| Formula | Symmetry | Method | ε∞ (r2SCAN) |
|---|---|---|---|
| Zn5In2S8 | I-4m2 | r2SCAN meta-GGA | 5.56 |